{"compound": "ordered TiSi0.5Ge0.5", "space_group": "P2/m", "method": "HSE06", "remark": "doubtful", "mean Fermi velocity [10⁵ m/s]": 4.448}
{"compound": "ordered Sn0.125Ge0.125Si0.75", "space_group": "P-42m", "system": "(001) in-plane biaxial strain of +2.4%", "method": "PBEsol", "volume [Å³ per atom]": 22.5}